{"compound": "CrSnRuO6", "space_group": "#102", "method": "r2SCAN+U", "elastic stiffness C11 [GPa]": 260, "elastic stiffness C12 [GPa]": 204, "elastic stiffness C13 [GPa]": 156, "elastic stiffness C33 [GPa]": 457, "elastic stiffness C44 [GPa]": 110, "elastic stiffness C66 [GPa]": 212}
{"compound": "Ca2RhSn8", "space_group": "P4/mmm", "method": "r²SCAN", "elastic stiffness C11 [GPa]": 92.3, "elastic stiffness C12 [GPa]": 45.9, "elastic stiffness C13 [GPa]": 41.9, "elastic stiffness C33 [GPa]": 92.6, "elastic stiffness C44 [GPa]": 25.9, "elastic stiffness C66 [GPa]": 33.1}
{"compound": "Y2Pd3AgSn4", "space_group": "#115", "method": "r²SCAN", "elastic stiffness C11 [GPa]": 123, "elastic stiffness C12 [GPa]": 72.3, "elastic stiffness C13 [GPa]": 94.5, "elastic stiffness C33 [GPa]": 135, "elastic stiffness C44 [GPa]": 23.9, "elastic stiffness C66 [GPa]": 32.4}
{"compound": "Ba2PdGe", "space_group": "#160", "method": "r2SCAN+rVV10", "elastic stiffness C11 [GPa]": 48.0, "elastic stiffness C12 [GPa]": 23.7, "elastic stiffness C13 [GPa]": 3.8, "elastic stiffness C33 [GPa]": 22.6, "elastic stiffness C44 [GPa]": 1.5, "elastic stiffness C14 [GPa]": 0.8}